(111)-oriented Si surface (Fd-3m), outermost Si atom, slab thickness 28.3 Å, interlayer spacing at the cut 2.36 Å, surface reconstruction in a 3.85 × 6.66 Å² cell / r²SCAN / Bader charge: 0.19 e / shortest Si-Si distance: 2.279 Å